RhZnF$_6$ [No. 148], (0001) facet, top layer Zn, then 3 F, from the bulk band edges
functional: r2SCAN meta-GGA
electron affinity (EA): 8.17 eV

InLiK$_2$As$_2$ [No. 64], arsenic vacancy, 8f lattice site located at 0, 0.1, 0.23
functional: r2SCAN+rVV10 with HSE06 band edges
remark: further charges may be stable
(+/0) level relative to the valence band maximum: 1.04 eV
(+/0) level's depth below the conduction band minimum: 0.37 eV
(0/-) level relative to the valence band maximum: 1.24 eV
(0/-) level's depth below the conduction band minimum: 0.17 eV

CuGePS [No. 160], magnesium replacing copper, in the growth environment that most promotes this defect
functional: r2SCAN with HSE06 band edges
ΔH$_f$ (E$_F$ = E$_{VBM}$ + E$_g$/2): 0.98 eV

InP, nitrogen–nitrogen defect pair ($\mathrm{N_{P}}$–$\mathrm{N_{P}}$)
functional: r2SCAN meta-GGA
relative energy of the most stable configuration found at 5.91 Å separation (q = 0, closest pair set to zero): -0.11 eV

HfBaN$_2$ [No. 129], (101) facet, top layer Ba, then N, from the bulk band edges
functional: r2SCAN meta-GGA
ionization potential (IP): 2.65 eV

Ti$_2$PtBa$_4$O$_{10}$ [No. 64], (001) facet, top layer a half layer of O, then TiO$_2$
functional: r2SCAN meta-GGA
outward displacement of the outermost O atoms relative to the slab centre: -0.36 angstrom

ZnMgS$_2$ [No. 115], lithium replacing magnesium, in the growth environment that most promotes this defect
functional: r2SCAN with HSE06 band edges
defect formation energy ΔH$_D$,q (q = +1, E$_F$ = E$_V$): 1.03 eV
defect formation energy ΔH$_D$,q (q = 0, E$_F$ = E$_V$): 1.08 eV
defect formation energy ΔH$_D$,q (q = -1, E$_F$ = E$_V$): 1.97 eV

Mo$_2$ScCsO$_8$ [No. 164]
functional: r2SCAN meta-GGA
ΔH$_f$: -2.59 eV/atom